Calculated properties

r2SCAN+D3(BJ)-ATM gives O-site P (P(O)) (site 1 of 2) in h-BTO (1 in 18) (remark: doubtful: the moment doesn't fit the electron count, so bands are partly filled on this k-mesh) a net spin moment of the cell of 0.767 μB and a largest spin moment on one atom of 0.393 μB.
hybrid DFT (HSE06) predicts that ordered Ba0.5Sr1.5Zn (P4mm, tetragonal) has a density of states within about 0.4 eV of the Fermi level of 0.790 states/eV per atom.
DFT (PBEsol) gives Ru-site Co (Co(Ru)) (site 2 of 2) in Ru2Si (ruthenium silicide) (Pnma, orthorhombic) (1 in 16) a lattice constant a of 5.250 Å, a lattice constant b of 3.961 Å, a lattice constant c of 7.346 Å, a mean distance from the doped site to its 13 nearest neighbours of 2.639 Å and a change in volume per atom of -0.977 %.
DFT (r2SCAN) gives a neutral Pt-site vacancy (V(Pt)) (site 4 of 4) in Pt9CuIn2 intermetallic (P4/mmm, tetragonal) (24-atom cell) a reflectance at 589 nm of 66.55 %, a refractive index at 589 nm of 2.839, an extinction coefficient at 589 nm of 4.383, a refractive index at 193 nm of 1.621 and an extinction coefficient at 193 nm of 1.730.